Calculated properties

formula  space group  case  method  remark  result
orthorhombic In2 Te1  Cmcm, orthorhombic  -  PBEsol  -  mean atomic volume 29.4 Å³ per atom
rhombohedral Ba1 Mo2 O8 Tl2  R-3m, rhombohedral  -  DD-RSH-CAM  -  calculated energy band gap 5.87 eV
IrBiSe  P213  (001) surface, 6.3 Å film  PBEsol  -  calculated energy band gap 0.27 eV
β-NbPt3  -  Bi on the Nb site (site 2 of 2), 1 in 8  GAM  -  N(E) within ~0.4 eV of EF 0.571 states/eV per atom
monoclinic Ba2CoSi2O7  -  neutral interstitial H atom, 24-atom cell  r²SCAN+rVV10  -  total magnetization of the cell 5 Bohr magnetons; maximum spin magnetic moment on a single atom 2.532 Bohr magnetons
tetragonal Ag1 Al2 Ti1(100) slab  I-4m2, tetragonal  3.9 Å film  r2SCAN  -  mean NN distance 2.693 Å; distance between the top and bottom atomic planes of the slab 2.202 Å; shortest interatomic distance d_min 2.666 Å
FeTi2O5  Cmcm  P substituting for O (next to 1 Fe and 3 Ti), 1 in 30  r2SCAN  -  unit cell dimension a 3.848 Å; b 9.736 Å; c 10.03 Å; average distance from the dopant site to its 4 nearest neighbors 2.334 Å; relative variation of the volume per atom 2.415 %
tetragonal In1 La2 Zn2  P4/mbm, tetragonal  -  HSE06  doubtful: it includes the strain energy of another functional's geometry  ΔHf -0.46 eV per atom
triclinic Au1 Ga1 Te2  P1, triclinic  Cd on the Ga site (next to 1 Au and 4 Te), 1 in 8  LDA  doubtful: it includes the strain energy of another functional's geometry  substitution energy E_sub 0.12 eV
orthorhombic Ga1 In3 Te4  Cmmm, orthorhombic  Hg on the Ga site, 1 in 4  r2SCAN  -  N(E) within ~0.4 eV of EF 0.390 states/eV per atom
In5Ga3Se7S  P1  Si substituting for Ga (site 2 of 3), 1 in 6  HSE06+D3(BJ)  -  calculated maximum gap around the Fermi energy 0.875 eV; calculated occupied-unoccupied gap 0.000 eV
orthorhombic Ca1 Ge1 Mg1(100) slab  Pnma, orthorhombic  7.4 Å film  MS-PBEl  -  ionisation energy 1.91 eV